Calculated properties

With scalar-relativistic r²SCAN, we obtain for the Ne + Ti system (two neutral atoms in free space) (unrestricted formalism, lowest electronic state obtained) (remark: spin-contaminated, so the true ground state's may differ) a N<sub>α</sub> − N<sub>β</sub> at R = 0.2 Å of 0.00, a N<sub>α</sub> − N<sub>β</sub> at R = 0.45 Å of 0.00 and a N<sub>α</sub> − N<sub>β</sub> at R = 1.6 Å of 2.
With scalar-relativistic MP2, we obtain for an isolated pair of neutral O and Hg atoms (lowest electronic state found, spin-unrestricted) (remark: unlike r2SCAN's) a N<sub>α</sub> − N<sub>β</sub> at R = 2 Å of 0.00.
Calculations on an isolated pair of neutral Sb and Pb atoms (lowest electronic state found, spin-unrestricted) with scalar-relativistic r²SCAN yield a N<sub>α</sub> − N<sub>β</sub> at R = 1.6 Å of 1, a N<sub>α</sub> − N<sub>β</sub> at R = 1.8 Å of 1, a N<sub>α</sub> − N<sub>β</sub> at R = 2 Å of 1, a N<sub>α</sub> − N<sub>β</sub> at R = 2.2 Å of 1 and a N<sub>α</sub> − N<sub>β</sub> at R = 2.4 Å of 1.
Calculations on the He + Ca system (two neutral atoms in free space) (unrestricted formalism, lowest electronic state obtained) with scalar-relativistic r²SCAN yield a N<sub>α</sub> − N<sub>β</sub> at R = 3.25 Å of 0.00, a N<sub>α</sub> − N<sub>β</sub> at R = 3.5 Å of 0.00 and a N<sub>α</sub> − N<sub>β</sub> at R = 3.75 Å of 0.00.
With scalar-relativistic LDA, we obtain for the Mn + In system (two neutral atoms in free space) (unrestricted formalism, lowest electronic state obtained) (remark: unlike r2SCAN's) a N<sub>α</sub> − N<sub>β</sub> at R = 1.2 Å of 0.00 and a N<sub>α</sub> − N<sub>β</sub> at R = 1.4 Å of 2.
Calculations on the Sc + Pd system (two neutral atoms in free space) (unrestricted formalism, lowest electronic state obtained) with scalar-relativistic r²SCAN yield a N<sub>α</sub> − N<sub>β</sub> at R = 1.2 Å of 1, a N<sub>α</sub> − N<sub>β</sub> at R = 1.3 Å of 1, a N<sub>α</sub> − N<sub>β</sub> at R = 1.4 Å of 1, a N<sub>α</sub> − N<sub>β</sub> at R = 1.5 Å of 1, a N<sub>α</sub> − N<sub>β</sub> at R = 1.6 Å of 1 and a N<sub>α</sub> − N<sub>β</sub> at R = 1.8 Å of 1.
With scalar-relativistic r²SCAN, we obtain for the V + Ta system (two neutral atoms in free space) (unrestricted formalism, lowest electronic state obtained) (remark: spin-contaminated, so the true ground state's may differ) a N<sub>α</sub> − N<sub>β</sub> at R = 1.8 Å of 0.00 and a N<sub>α</sub> − N<sub>β</sub> at R = 2 Å of 0.00.
With scalar-relativistic LDA, we obtain for an isolated pair of neutral Sr and La atoms (lowest electronic state found, spin-unrestricted) (remark: unlike r2SCAN's) a N<sub>α</sub> − N<sub>β</sub> at R = 1.5 Å of 3, a N<sub>α</sub> − N<sub>β</sub> at R = 2.2 Å of 1 and a N<sub>α</sub> − N<sub>β</sub> at R = 2.4 Å of 1.
Calculations on an isolated pair of neutral B and Fe atoms (lowest electronic state found, spin-unrestricted) with scalar-relativistic LDA (remark: unlike r2SCAN's) yield a N<sub>α</sub> − N<sub>β</sub> at R = 1.4 Å of 1.
Calculations on the Mn + Zr system (two neutral atoms in free space) (unrestricted formalism, lowest electronic state obtained) with scalar-relativistic r²SCAN yield a N<sub>α</sub> − N<sub>β</sub> at R = 0.25 Å of 1, a N<sub>α</sub> − N<sub>β</sub> at R = 0.3 Å of 3, a N<sub>α</sub> − N<sub>β</sub> at R = 0.35 Å of 3, a N<sub>α</sub> − N<sub>β</sub> at R = 0.4 Å of 3, a N<sub>α</sub> − N<sub>β</sub> at R = 0.45 Å of 3 and a N<sub>α</sub> − N<sub>β</sub> at R = 0.5 Å of 1.
With scalar-relativistic PBE0, we obtain for an isolated pair of neutral Ti and Re atoms (lowest electronic state found, spin-unrestricted) (remark: unlike r2SCAN's) a N<sub>α</sub> − N<sub>β</sub> at R = 0.35 Å of 1.
With scalar-relativistic PBE0, we obtain for an isolated pair of neutral V and Zr atoms (lowest electronic state found, spin-unrestricted) (remark: unlike r2SCAN's) a N<sub>α</sub> − N<sub>β</sub> at R = 1.5 Å of 3 and a N<sub>α</sub> − N<sub>β</sub> at R = 1.6 Å of 3.
With scalar-relativistic Hartree-Fock, we obtain for the Cr + Sb system (two neutral atoms in free space) (unrestricted formalism, lowest electronic state obtained) (remark: unlike r2SCAN's) a N<sub>α</sub> − N<sub>β</sub> at R = 0.45 Å of 1, a N<sub>α</sub> − N<sub>β</sub> at R = 1 Å of 3, a N<sub>α</sub> − N<sub>β</sub> at R = 1.1 Å of 3 and a N<sub>α</sub> − N<sub>β</sub> at R = 1.6 Å of 5.
Calculations on the As + Ag system (two neutral atoms in free space) (unrestricted formalism, lowest electronic state obtained) with scalar-relativistic LDA (remark: unlike r2SCAN's) yield a N<sub>α</sub> − N<sub>β</sub> at R = 0.3 Å of 2.
Calculations on the Li + Cd system (two neutral atoms in free space) (unrestricted formalism, lowest electronic state obtained) with scalar-relativistic r²SCAN yield a N<sub>α</sub> − N<sub>β</sub> at R = 0.8 Å of 1, a N<sub>α</sub> − N<sub>β</sub> at R = 0.9 Å of 1, a N<sub>α</sub> − N<sub>β</sub> at R = 1 Å of 1, a N<sub>α</sub> − N<sub>β</sub> at R = 1.1 Å of 1, a N<sub>α</sub> − N<sub>β</sub> at R = 1.2 Å of 1 and a N<sub>α</sub> − N<sub>β</sub> at R = 1.3 Å of 1.
Calculations on the H + La system (two neutral atoms in free space) (unrestricted formalism, lowest electronic state obtained) with scalar-relativistic Hartree-Fock (remark: unlike r2SCAN's) yield a N<sub>α</sub> − N<sub>β</sub> at R = 0.05 Å of 4, a N<sub>α</sub> − N<sub>β</sub> at R = 0.07 Å of 4, a N<sub>α</sub> − N<sub>β</sub> at R = 1.4 Å of 0.00, a N<sub>α</sub> − N<sub>β</sub> at R = 1.5 Å of 0.00 and a N<sub>α</sub> − N<sub>β</sub> at R = 1.6 Å of 0.00.
With scalar-relativistic r²SCAN, we obtain for the Pd + Ir system (two neutral atoms in free space) (unrestricted formalism, lowest electronic state obtained) a N<sub>α</sub> − N<sub>β</sub> at R = 0.4 Å of 5, a N<sub>α</sub> − N<sub>β</sub> at R = 0.45 Å of 3, a N<sub>α</sub> − N<sub>β</sub> at R = 0.5 Å of 1, a N<sub>α</sub> − N<sub>β</sub> at R = 0.6 Å of 3, a N<sub>α</sub> − N<sub>β</sub> at R = 0.7 Å of 3 and a N<sub>α</sub> − N<sub>β</sub> at R = 0.8 Å of 3.
With scalar-relativistic Hartree-Fock, we obtain for the K + Nb system (two neutral atoms in free space) (unrestricted formalism, lowest electronic state obtained) (remark: unlike r2SCAN's) a N<sub>α</sub> − N<sub>β</sub> at R = 2.6 Å of 4.
With scalar-relativistic r²SCAN, we obtain for the K + Ir system (two neutral atoms in free space) (unrestricted formalism, lowest electronic state obtained) a N<sub>α</sub> − N<sub>β</sub> at R = 1.3 Å of 0.00, a N<sub>α</sub> − N<sub>β</sub> at R = 1.4 Å of 0.00, a N<sub>α</sub> − N<sub>β</sub> at R = 1.5 Å of 0.00, a N<sub>α</sub> − N<sub>β</sub> at R = 1.6 Å of 0.00, a N<sub>α</sub> − N<sub>β</sub> at R = 1.8 Å of 0.00 and a N<sub>α</sub> − N<sub>β</sub> at R = 2 Å of 2.
Calculations on the Ti + Co system (two neutral atoms in free space) (unrestricted formalism, lowest electronic state obtained) with scalar-relativistic r²SCAN yield a N<sub>α</sub> − N<sub>β</sub> at R = 0.2 Å of 5, a N<sub>α</sub> − N<sub>β</sub> at R = 0.25 Å of 1, a N<sub>α</sub> − N<sub>β</sub> at R = 0.3 Å of 1, a N<sub>α</sub> − N<sub>β</sub> at R = 0.35 Å of 1, a N<sub>α</sub> − N<sub>β</sub> at R = 0.4 Å of 1 and a N<sub>α</sub> − N<sub>β</sub> at R = 0.45 Å of 3.
Calculations on the N + Kr system (two neutral atoms in free space) (unrestricted formalism, lowest electronic state obtained) with scalar-relativistic r²SCAN yield a N<sub>α</sub> − N<sub>β</sub> at R = 0.5 Å of 1, a N<sub>α</sub> − N<sub>β</sub> at R = 0.6 Å of 1, a N<sub>α</sub> − N<sub>β</sub> at R = 0.7 Å of 1, a N<sub>α</sub> − N<sub>β</sub> at R = 0.8 Å of 1, a N<sub>α</sub> − N<sub>β</sub> at R = 0.9 Å of 1 and a N<sub>α</sub> − N<sub>β</sub> at R = 1 Å of 1.
With scalar-relativistic Hartree-Fock, we obtain for the Ar + Ti system (two neutral atoms in free space) (unrestricted formalism, lowest electronic state obtained) (remark: unlike r2SCAN's) a N<sub>α</sub> − N<sub>β</sub> at R = 0.25 Å of 2, a N<sub>α</sub> − N<sub>β</sub> at R = 0.3 Å of 2, a N<sub>α</sub> − N<sub>β</sub> at R = 0.35 Å of 2, a N<sub>α</sub> − N<sub>β</sub> at R = 1 Å of 6, a N<sub>α</sub> − N<sub>β</sub> at R = 1.8 Å of 2 and a N<sub>α</sub> − N<sub>β</sub> at R = 2 Å of 2.
Calculations on the Zn + Au system (two neutral atoms in free space) (unrestricted formalism, lowest electronic state obtained) with scalar-relativistic LDA (remark: unlike r2SCAN's) yield a N<sub>α</sub> − N<sub>β</sub> at R = 0.45 Å of 1.
With scalar-relativistic r²SCAN, we obtain for an isolated pair of neutral Cu and Bi atoms (lowest electronic state found, spin-unrestricted) a N<sub>α</sub> − N<sub>β</sub> at R = 0.45 Å of 0.00, a N<sub>α</sub> − N<sub>β</sub> at R = 0.5 Å of 0.00, a N<sub>α</sub> − N<sub>β</sub> at R = 0.6 Å of 0.00, a N<sub>α</sub> − N<sub>β</sub> at R = 0.7 Å of 0.00, a N<sub>α</sub> − N<sub>β</sub> at R = 0.8 Å of 0.00 and a N<sub>α</sub> − N<sub>β</sub> at R = 0.9 Å of 0.00.